DFT results

Q: What does r²SCAN give for HfTiV$_{2}$O$_{8}$ (space group Cmm2)?
A: The lattice parameter a is 6.470 angstrom, the length of lattice vector b is 6.517 angstrom, the c is 6.029 angstrom, the volumetric mass density is 5.959 g/cm3, the nearest-neighbor distance averaged over all atoms is 1.921 angstrom and the minimum first-shell coordination distance d$_{min}$ of V is 1.883 angstrom.

Task: estimate the DFT-LDA result for RbVMnO$_{6}$ (space group Imma).
Answer: density of states within about 0.4 eV of the Fermi energy 0.442 states/eV per atom, spin polarization near E$_{F}$ 69.45 % and largest local magnetic moment (spin contribution) 0.904 Bohr magnetons

Q: What does PET-OMat-S (machine-learned potential) give for Sc$_{3}$CoC$_{4}$ (space group Immm)?
A: The E$_{form}$ is -0.5 eV/atom.

Task: estimate the rVV10 result for Ti2SSe2Te (space group P3m1).
Answer: G$_{Hill}$ 14.15 GPa, Young's modulus (Voigt–Reuss–Hill average) 37.66 GPa, c$_{11}$ 97.87 GPa, c$_{12}$ 43.58 GPa, c$_{13}$ 13.86 GPa and c$_{33}$ 40.38 GPa

Task: estimate the r²SCAN result for Mn$_{2}$BiSb$_{3}$O$_{8}$ (space group Ama2).
Answer: net magnetization 0.0 Bohr magnetons per atom

Task: estimate the Tersoff (force field) result for Si5Ge7 (space group Cm).
Answer: cell volume per atom 21 Å³/atom

Task: estimate the PBE+U result for MgMnSe$_{2}$ (space group Cm) (on the lattice of MgMnS2).
Answer: net magnetization 1.2 Bohr magnetons per atom

Task: estimate the GGA-PBEsol result for Cs$_{2}$AuBiBr$_{6}$ (space group P4/mmm) (at 1 GPa).
Answer: cell volume per atom 35 Å³/atom

Q: What does PBE+U give for NaCrV$_{2}$O$_{7}$ (space group P2/c)?
A: The largest local magnetic moment (spin contribution) is 2.920 Bohr magnetons.

Task: estimate the GGA-PBEsol result for ordered TaAs$_{1.5}$P$_{0.5}$ (space group Cm) (+2% uniaxial strain along [001]).
Answer: longest As bond length in the first coordination shell 2.970 angstrom and mean transverse normal strain -0.426 %

Q: What does revPBE give for Rb$_{6}$Cl$_{5}$Br (space group Cmmm) (remark: doubtful: it includes the strain energy of another functional's geometry)?
A: The E$_{form}$ is -1.8 eV/atom.

Q: What does r²SCAN+D3(BJ) give for WMoS$_{2}$Se$_{2}$ (space group P$\bar{6}$m2) (-0.5% uniaxial strain along [1-100])?
A: The mean transverse normal strain is 0.087 %.

Task: estimate the GGA-PBE result for a 2D form of PbGeS$_{2}$Se$_{2}$ (+2.4% biaxial strain in its plane).
Answer: density of states within about 0.2 eV of the Fermi energy 0.289 states/eV per atom, elastic strain energy 10.36 meV per atom and mean in-plane stress (σ$_{xx}$ + σ$_{yy}$)/2 (negative in compression) 1.696 N/m

Task: estimate the MACE-MPA-0 (machine-learned potential) result for Sn$_{2}$GeSiO$_{8}$ (space group Pmmm) (+1.6% uniaxial strain along [100]).
Answer: cell volume per atom 11 Å³/atom

Task: estimate the GGA-PBE result for Sr2BiNbO6 (space group Amm2).
Answer: lowest optical phonon frequency at Γ (imaginary shown as negative) 57.72 cm^-1

Q: What does DFT-LDA give for NaTlF4 (space group R-3m)?
A: The electron effective mass m* is 0.55 mₑ.